Formula  System  Method  Remark  Gibbs energy rise at 25 °C (between the two points that set ωB97M-V's barrier) [kJ/mol]
aqueous Si(OSiH3)2(OH)-OH + H2F3⁻ reaction (Si–O cleavage, SiO2 cluster model)  1 M etchant, 3 more waters treated explicitly, associative channel  B3LYP-D4/C-PCM  this method missed its lab check  60.3
Ge(SiH3)3-H + H2O2 + F⁻ in water, oxidation at the Ge-H bond (cluster model of SiGe)  one-step oxidation by 1 molar preassociated etchant with 3 added explicit waters  B3LYP-D4/C-PCM  this method missed its lab check; B3LYP-D4 and ωB97M-V disagree, so the saddle may be misplaced; ωB97M-V's barriers for Ge and SiGe are far above those from measured etch rates  115.2
aqueous-phase germanium–silicon bond oxidation of GeH(OH)2-SiH3 (a model cluster for SiGe) with H2O2 as the oxidant and F⁻ present  3 additional explicit water molecules, 1 M preassociated etchant, stepwise oxidation  B3LYP-D4/C-PCM  this method missed its lab check; ωB97M-V's barriers for Ge and SiGe are far above those from measured etch rates  54.0
aqueous Ge(OH)3-OGe(OH)3 + HF2⁻ reaction (Ge–O cleavage, GeO2 cluster model)  1 M etchant, 4 more waters treated explicitly, associative channel  B3LYP-D4/C-PCM  this method missed its lab check  5.8
aqueous oxidation of the Si-Si bond of Si(NH2)3-SiH3 (a cluster model of silicon-rich nitride) by H2O2  with 3 extra water molecules treated explicitly, 1 mol L⁻¹ etchant, oxidation via a multistep mechanism  B3LYP-D4/C-PCM  this method missed its lab check  48.4
aqueous cleavage of the Si-O bond of Si(OH)3-OC2H5 (a cluster model of deposited SiO2) by HF with H3O⁺  3 extra explicit H2O, [preassociated etchant] = 1 M, associative mechanism  B3LYP-D4/C-PCM  this method missed its lab check  62.4
Ge(GeH3)3-GeH3 + HF + H3O⁺ in water, Ge-Ge bond cleavage (cluster model of germanium)  3 explicit H2O added, c(etchant) = 1 mol/L, etchant parts already associated, dissociative  B3LYP-D4/C-PCM  this method missed its lab check; ωB97M-V's barriers for Ge and SiGe are far above those from measured etch rates  174.6
aqueous cleavage of the Si-N bond of SiCl(OH)2-NHSiH3 (a cluster model of nitride with leftover Cl) by HF with HCl  3 extra explicit H2O, [preassociated etchant] = 1 M, associative mechanism  B3LYP-D4/C-PCM  this method missed its lab check; ωB97M-V's Si-N barriers are far below those from measured etch rates  43.4
aqueous oxidation of the Si-Si bond of SiH(OH)-SiH2 in the ring SiH(OH)(SiH2)3 (a cluster model of amorphous silicon) by H2O2  with 3 extra water molecules treated explicitly, 1 mol L⁻¹ etchant, oxidation via a multistep mechanism  B3LYP-D4/C-PCM  this method missed its lab check  76.2
HF attack on cluster-modeled low-k organosilicate (Si(OH)3-CH3) in water with Si-C bond rupture  no extra explicit H2O, [etchant] = 1 M, associative mechanism  B3LYP-D4/C-PCM  this method missed its lab check  181.4
rupture of the Si–N linkage upon H2PO4⁻ attack on Si(OH)2F–NHSiH3 (a molecular model of silicon nitride) in aqueous media  1 M etchant, 3 more waters treated explicitly, associative channel  B3LYP-D4/C-PCM  this method missed its lab check; ωB97M-V's Si-N barriers are far below those from measured etch rates  34.1
rupture of the Si–N bond of Si(OSiH3)2(NH2)-NHSiH3 (a model cluster for silicon oxynitride) by a water molecule with the aid of NH3 in aqueous solution  1 M etchant, 3 more waters treated explicitly, associative channel  B3LYP-D4/C-PCM  this method missed its lab check; probably overstates the barrier, as another protonated group would leave first; ωB97M-V's Si-N barriers are far below those from measured etch rates  30.7
aqueous reaction SiF3-NHSiF3 + HF + H3O⁺ (Si–N cleavage, silicon nitride cluster model)  3 extra explicit H2O, [preassociated etchant] = 1 M, associative mechanism  B3LYP-D4/C-PCM  this method missed its lab check; rough, as its top isn't a saddle; ωB97M-V's Si-N barriers are far below those from measured etch rates  21.4
aqueous hydrolysis of the germanium model compound Ge(GeH3)(OH)2-GeH3 at the Ge-Ge bond  2 additional explicit water molecules, pure water, direct pathway without an adduct  B3LYP-D4/C-PCM  this method missed its lab check; ωB97M-V's barriers for Ge and SiGe are far above those from measured etch rates  156.3
reaction of the F⁻ anion with WO2(OH)–OWO2OH (model compound for WO3) that cleaves the W–O linkage in water  1 further explicit water, [etchant] = 1 M, path with the metal binding the incoming group first  B3LYP-D4/C-PCM  this method missed its lab check; rough, as its top isn't a saddle; the metal has fewer neighbors than in many solids, so may react far more easily than its film; the metal may hold too few waters; with so few waters the barrier may be far off; ωB97M-V's barriers on metals are below measured ones; forms with a further bridge, which can be much lower, were left out  30.0
reaction of the F⁻ anion with SiH2(OH)–SnH3 (model compound for SiGeSn) that cleaves the Si–Sn linkage in water  1 M etchant, 3 more waters treated explicitly, associative channel  B3LYP-D4/C-PCM  this method missed its lab check; rough, as its top isn't a saddle  45.5
NH3-assisted Si-Ge hydrolysis step in aqueous etching of SiGe (modeled by the SiH2(OH)-GeH3 cluster)  1 M etchant, 3 more waters treated explicitly, associative channel  B3LYP-D4/C-PCM  this method missed its lab check; ωB97M-V's barriers for Ge and SiGe are far above those from measured etch rates  55.2
reaction in water in which H2O2, acting with HCl, oxidizes the Ge–Si bond of GeH(SiH3)2-SiH3 (a molecular model of SiGe)  one-step oxidation by 1 molar preassociated etchant with 3 added explicit waters  B3LYP-D4/C-PCM  this method missed its lab check; ωB97M-V's barriers for Ge and SiGe are far above those from measured etch rates  123.9
wet-etch step in which liquid water breaks the Si-C bond of SiF3-CH2Si(OH)3 (cluster model for SiC or SiCO)  neat H₂O, associative path, 3 added explicit H₂O  B3LYP-D4/C-PCM  this method missed its lab check  161.4
aqueous SiF3-OSiH3 + HF2⁻ reaction (Si–O cleavage, SiO2 cluster model)  no extra explicit H2O, [etchant] = 1 M, associative mechanism  B3LYP-D4/C-PCM  this method missed its lab check; with so few waters the barrier may be far off  68.4
hydrolysis of the Si-Si bond in Si(OH)3-SiH2SiH3 (a cluster model of silicon) in aqueous solution  neat H₂O, associative path, 3 added explicit H₂O  B3LYP-D4/C-PCM  this method missed its lab check  102.2
aqueous cleavage of the Si-Si bond of Si(OH)-Si at a corner of a ten-atom cage cut from silicon and capped with H, as on a (111) face (a cluster model of silicon) by F⁻ with NH4⁺  3 extra explicit H2O, [preassociated etchant] = 1 M, associative mechanism  B3LYP-D4/C-PCM  this method missed its lab check  78.7
oxidation of the Al–P bond in the AlP cluster model Al(OH)2(H2O)-PH2 by Br2 in aqueous solution  with 3 extra water molecules treated explicitly, 1 mol L⁻¹ etchant, oxidation via a multistep mechanism  B3LYP-D4/C-PCM  this method missed its lab check; rough, as its top isn't a saddle; the metal has fewer neighbors than in many solids, so may react far more easily than its film; the metal may hold too few waters; ωB97M-V's barriers on metals are below measured ones  -5.4
Si–Si bond-breaking reaction between OH⁻ and Si(OH)3-Si(SiH3)(GeH3)2, a cluster model for SiGe, in water  1 M etchant, 3 more waters treated explicitly, associative channel  B3LYP-D4/C-PCM  this method missed its lab check  67.1
oxidative attack of H2O2 together with NH3 on the Si–Si bond of the silicon model cluster SiF3-SiH3 in water  3 additional explicit water molecules, 1 M preassociated etchant, stepwise oxidation  B3LYP-D4/C-PCM  this method missed its lab check; a deeper minimum may come first, from which it would be higher  22.8
wet-etch step in which HF in water breaks the Si-Ge bond of the SiGe cluster model SiH2(GeH3)-GeH3  1 M etchant, 2 more waters treated explicitly, associative channel  B3LYP-D4/C-PCM  this method missed its lab check; ωB97M-V's barriers for Ge and SiGe are far above those from measured etch rates  127.5
silicon oxidation by aqueous H2O2 in the cluster approximation (Si-Si bond of Si(OH)3-Si(SiH3)3)  with 3 extra water molecules treated explicitly, 1 mol L⁻¹ etchant, oxidation via a multistep mechanism  B3LYP-D4/C-PCM  this method missed its lab check  86.1
the aqueous oxidation of the Si-Si bond of SiH2-SiH2 in the ring SiH2(SiH2)5 (a cluster model of amorphous silicon) by peracetic acid  3 further explicit waters, etchant at 1 mol/L, one-step oxidation  B3LYP-D4/C-PCM  this method missed its lab check  111.0
scission by HF(aq) with H3PO4(aq) of the Si–N bond in the Si(NH2)(OH)2-NHSiH3 cluster model of SiN_x  3 extra explicit H2O, [preassociated etchant] = 1 M, associative mechanism  B3LYP-D4/C-PCM  this method missed its lab check; probably overstates the barrier, as another protonated group would leave first; ωB97M-V's Si-N barriers are far below those from measured etch rates  51.3